| formula | system | method | remark | result |
|---|---|---|---|---|
| Ru (0001), bare | reaction [C2H5S]* + Hf(NMe2)4 → NMe2* + [C2H5S]Hf(NMe2)3 (Hf(NMe2)4 = tetrakis(dimethylamido)hafnium) at a full inhibitor layer of diethyl sulfide (bound by Et2S → C2H5S* + C2H5*; 2.5 per nm²), less one molecule per cell,, 1.57 nm² supercell | optB88-vdW//r²SCAN+rVV10 | not checked against measurements | reaction energy between isolated reactants and isolated products 1.17 eV |
| reaction ScCp3* + H* → ScCp2* + CpH* on Al/Sc-terminated Al3Sc(111) | - | rev-vdW-DF2 | this method missed its lab check; only an estimate, as no saddle converged | activation energy relative to the separately adsorbed reactants 1.78 eV |
| wurtzite AlN with 12.5% Sc on the cation sublattice | relaxed lattice parameters and positions (zero stress), one Al₄₂Sc₆N₄₈ SQS, no configurational averaging | HSE06 on r²SCAN+rVV10 geometries | this method missed its lab check | calculated energy band gap (counting any defect levels) 5.41 eV |
| isolated neutral F–Fe diatomic system | lowest-lying state found, central collision (b = 0), energy in the centre-of-mass frame | scalar-relativistic MP2 | not checked against measurements | classical turning point at 1 eV 1.317 Å; classical turning point at 3 eV 1.267 Å; classical turning point at 10 eV 1.153 Å; classical turning point at 30 eV 0.984 Å; classical turning point at 100 eV 0.754 Å; classical turning point at 300 eV 0.563 Å |
| Si(111) terminated with 1 ML H (one per top Si atom) and loaded with 3.5 HCl/nm² | reaction HCl(g) → HCl(surface, split or whole), 1.15 nm² surface cell | r²SCAN+rVV10 | this method missed its lab check on metals; a rebuilt layer, which a real surface needn't reach | avg. reaction energy, zero to current coverage -0.69 eV; interval-averaged reaction energy (coverage from 2.6/nm² to the current coverage) -0.97 eV |
| Pt (111), bare | butanethiol adsorbed, lateral cell area 1.07 nm², under 10 Pa of gas | transition-state theory on rev-vdW-DF2//r²SCAN+rVV10 | this method missed its lab check on desorption; its electronic state is in doubt | log10(θ) at adsorption-desorption equilibrium for the intact molecule, 250 °C, reactions ignored 0.0 |
| the gas-phase dissociative electron attachment e⁻ + AlH2(OiPr) → AlH2 + OiPr⁻ | - | CCSD(T)//ωB97X-D3(BJ) | not checked against measurements | thermochemical threshold at 0 K 3.27 eV |
| zinc-blende silicon carbide | silicon vacancies, defect charge +2, conc. 1E20 cm-3, temp. 300 K, relaxation-time approx., w/o free-carrier scattering | PBEsol (partly with r²SCAN force constants) + T-matrix and Boltzmann transport | the same calculation in r2SCAN missed its lab check on dopants that give free carriers; the defect's scattering is probably a little low; may not be converged in the phonon mesh; the change in the bonds probably reaches beyond the atoms calculated; rough, as its electronic state depends on the k-points; a lower structure may have been missed; this charge state may not be the stable one; sensitive to a small gap between the defect's levels | frequency below which phonons contribute 50% of κL 2.0 THz; phonon mean-free-path threshold below which 50% of heat conduction occurs 1500 nm |